TM predicts that CaMg3H4As4 (P2) has a direction-averaged hole mass mh (harmonic mean) of 0.309 m_0. DFT-HSE06 gives In3NPSb (Cm) an average DOS within approximately ±0.4 eV of the Fermi level of 0.130 states/eV per atom. DFT-r2SCAN gives AuInSSe (I212121) (remark: doubtful: this method may have relaxed the cell to another structure than the given one) a formation enthalpy of -0.4 eV per atom. MACE-MPA-0 (machine-learned potential) gives Ag2HgSnS4 (I-42m) ([001] axis strained uniaxially by -0.5%) a min. optical phonon freq. at Γ (imag. as negative) of 31.33 cm^-1. DFT-HSE06 predicts that Au3InAl2 (P4/mmm) has a calculated band gap of 0.0 eV. DD-r²SCANH+SOC gives BaMgAsBr (P4/nmm) (+2% (110) biaxial strain, out-of-plane dimension fixed) a calculated band gap of 2.3 eV. LC-ωPBE gives MgCdH2O2F2 (Pm) a calculated direct band gap of 10.52 eV. DFT-PBEsol predicts that Li2CuBi (F-43m) has a K0 of 50 GPa. DFT (LDA) gives Mg2Rh3In (Cmmm) ([100] axis strained uniaxially by -2.25%) an average DOS within approximately ±0.2 eV of the Fermi level of 0.406 states/eV per atom, a strain energy per atom of 4.997 meV atom⁻¹ and a uniaxial stress σ (positive in tension) of -4.751 GPa. LDA (VWN) gives CoPt2Pd2 (I4mm) a calculated band gap of 0.0 eV. DFT-r2SCAN predicts that inverse perovskite La3InO (under 0.5 GPa) (remark: without LO-TO splitting) has a highest-frequency Γ mode without LO–TO splitting of 336 cm^-1. DFT-HSE06 predicts that Sr2SeH2 (I4/mmm) has a calculated direct band gap of 3.266 eV. PET-OMat-S (machine-learned potential) predicts that MgTaCo2 (P4/mmm) ((001)-plane biaxial strain: -0.8%) has a min. optical phonon freq. at Γ (imag. as negative) of 147.3 cm^-1. mBEEF predicts that tetragonal scheelite BiVO4 ((110)-plane biaxial strain: +3%) has a calculated direct band gap of 2.589 eV. PET-OMAD-S (machine-learned potential) predicts that BeCu2PbSe4 (I-42m) has an elastic stiffness constant C44 of 32.18 GPa, a Poisson's ratio from the Hill-averaged bulk and shear moduli of 0.338, a polycrystalline longitudinal sound velocity of 3.771 km s⁻¹, a shear sound speed (polycrystalline) of 1.866 km s⁻¹ and an elastic-constant Debye temperature TD of 223.7 K. vdW-DF3-opt1 predicts that coesite (SiO2) ((010)-plane biaxial strain: +1%) has a strain energy per atom of 1.554 meV atom⁻¹ and a direction-averaged in-plane stress σip (positive for tension) of 2.208 GPa.